Relaxed structures from a DFT study of the recoil ejection of Cl from the surface of a rearranged form of amorphous SiO2 with OH, then modified (added HCl: 2.8 per nm²)

They can include metastable forms, forms that only their symmetry keeps from distorting, and reference structures, such as a clean host or a free molecule. Many lattices were held, and may come from another functional. Learned potentials proposed many of the starting structures, and made any amorphous part.

A slab (4 Cl, 16 H, 60 O and 29 Si atoms), relaxed in r2SCAN with the first 34 atoms held:
109
Lattice="12.0481 0 0 -0.1842 12.0409 0 0 0 26.3" pbc="T T F"
H 6.495 8.504 2
H 1.397 2.37 2.221
H 5.891 4.253 2.189
H 11.44 11.547 2.236
O 0.269 11.591 2.618
O 0.771 2.226 2.933
O 8.161 3.645 3.092
H 10.633 4.226 3.212
Si 6.606 3.958 3.436
Si 6.571 8.685 3.449
Si 0.771 0.764 3.654
O 7.192 10.182 3.744
H 2.94 4.14 3.884
Si 9.444 3.98 4.027
O 5.941 2.668 4.147
O 7.549 7.546 4.092
O 5.076 8.57 4.086
O 2.237 0.405 4.21
O 6.488 5.182 4.481
O 9.145 0.083 4.704
O 11.695 0.874 4.784
O 9.067 5.368 4.81
O 3.884 10.753 4.875
O 9.703 2.679 4.951
Si 7.654 6.183 4.968
Si 7.948 10.878 5
Si 3.326 0.06 5.346
Si 10.2 1.178 5.301
Si 4.285 9.267 5.312
O 8.806 9.659 5.647
O 2.968 8.441 5.835
O 6.863 11.426 6.101
O 5.329 9.28 6.562
O 2.308 11.819 6.685
Si 2.859 4.26 5.32
O 4.429 1.182 5.627
Si 5.269 2.549 5.618
O 2.686 5.836 5.577
O 1.656 3.422 6.025
O 4.261 3.762 5.954
O 7.456 6.446 6.536
Si 2.988 7.016 6.606
O 6.404 2.605 6.744
O 10.252 1.146 6.938
O 4.484 6.886 7.245
Si 9.199 9.607 7.243
O 11.482 3.407 7.446
Si 1.045 3.231 7.518
O 10.652 10.227 7.55
O 8.806 3.231 7.688
O 9.174 8.066 7.717
Si 6.971 11.533 7.722
O 1.894 6.977 7.779
Si 5.213 8.223 7.819
Si 10.233 2.48 7.882
Si 7.936 7.055 7.94
Si 7.396 2.494 7.996
Si 2.015 0.251 8.15
O 1.419 1.766 8.088
O 8.059 10.399 8.108
O 7.715 0.924 8.219
O 1.606 4.42 8.47
O 6.635 7.872 8.494
O 5.539 11.369 8.462
O 0.743 11.239 8.699
Si 1.43 5.953 8.939
O 8.379 5.96 9.01
O 4.275 8.785 9.012
Si 11.394 10.471 8.991
O 3.31 0.257 9.115
O 6.761 3.106 9.344
O -0.093 6.367 9.29
O 10.378 2.131 9.47
O 11.598 9.002 9.649
Si 4.576 11.89 9.673
H 10.48 0.192 9.896
O 10.484 11.294 10.03
O 2.324 6.213 10.276
Si 11.469 7.545 10.315
O 5.423 1.109 10.411
Si 8.957 5.866 10.523
Si 5.906 2.628 10.638
Si 4.276 9.102 10.593
O 9.694 4.438 10.669
Cl 4.31 3.856 10.808
O 9.988 7.109 10.781
O 4.424 10.696 10.762
Si 10.319 2.966 10.891
H 6.251 7.93 10.874
O 2.93 8.582 11.316
O 5.503 8.313 11.357
Cl 0.195 3.17 11.512
O 7.679 6.064 11.488
Si 2.057 7.229 11.517
O 0.471 7.535 11.574
O 9.521 2.106 11.976
O 6.83 2.687 11.963
H 8.552 2.223 12.059
H 7.525 5.623 12.344
H 6.634 3.344 12.675
H 5.315 7.687 12.764
O 2.606 6.604 12.923
H 2.441 5.685 13.21
H 4.026 6.999 13.456
O 4.992 7.265 13.633
H 5.538 6.406 13.82
Cl 6.431 4.811 14.097
H 4.447 4.159 14.238
Cl 3.162 3.862 14.347
